Simulation summary

| Compound | Symmetry | Theory | Bulk modulus B [GPa] |
|---|---|---|---|
| Al4Co2Ir | R-3m, #166 | PET-OMat-S (machine-learned potential) | 149 |
| NbRb3Se2Te2 | Fmm2, #42 | HSE | 12 |
| K2MgSe4Zr | P2/m, #10 | r²SCAN | 43 |
| BaScCuSe3 | Cmcm | MACE-MPA-0+D3(BJ) (machine-learned potential) | 53 |
| LaCu2Au | Cmcm | GGA-PBEsol | 86 |
| Ag2Cu3Al2 | C2/m | MACE-MPA-0 (machine-learned potential) | 108 |
| Ag3Au2 | C2/m, #12 | PET-OMAD-S (machine-learned potential) | 128 |
| SiSn2Sr6 | P-62m, #189 | GGA-PBEsol | 30 |
| Al8FeOs2Ru | Pm, #6 | PET-OMat-S (machine-learned potential) | 160 |
| Hg3SeTe4Zn2 | Imm2, #44 | Stillinger-Weber (force field) | 48 |
| GePt5Sc2 | Pbam, #55 | PET-MAD-S 1.6 (machine-learned potential) | 161 |
| Ag2CaMg4 | P4_2/mnm, #136 | GGA-PBEsol | 46 |
| Ir2P2Y | P4/nmm, #129 | PET-MAD-S 1.6 (machine-learned potential) | 176 |
| Sc4Te4Se | C2/m | MACE-MPA-0 (machine-learned potential) | 45 |
| CCrMn2 | Cmcm, #63 | MACE-MPA-0 (machine-learned potential) | 211 |
| BiK8Na4P2Sb | Imm2, #44 | MACE-MPA-0 (machine-learned potential) | 14 |
| ClH2HgN | Pmma, #51 | rev-vdW-DF2 | 35 |
| MoV9 | C2/m, #12 | PET-MAD-S 1.6 (machine-learned potential) | 137 |
| Ge4VW | C2/m, #12 | PET-MAD-S 1.6 (machine-learned potential) | 156 |
| HfSnPtS6 | Cm | MACE-MPA-0+D3(BJ) (machine-learned potential) | 47 |
| Ga2SeY2 | R-3m, #166 | GGA-PBEsol | 80 |
| CN4Ti5 | I4/mmm, #139 | GGA-PBEsol | 295 |
| In2SSe | Imm2, #44 | rVV10 | 29 |
| Al2SnTe | I-42d, #122 | HSE | 47 |
| SrCaY4O8 | F-43m | HSE | 118 |
| BaLaPSe | R3m, #160 | r²SCAN | 54 |
| In2Zn4Zr3 | C2/m, #12 | GGA-PBEsol | 111 |
| Co4Ir3 | R-3m, #166 | GGA-PBEsol | 287 |
| Ni2Zr3Ge4 | C2/m | PET-OMat-S (machine-learned potential) | 138 |
| MgS2Se4Zn5 | Cm, #8 | PET-OMAD-S (machine-learned potential) | 63 |
| CdHgZn2Se4 | Pm | r²SCAN | 56 |
| Pt2CoPdNi4Si4 | I4mm | r²SCAN | 222 |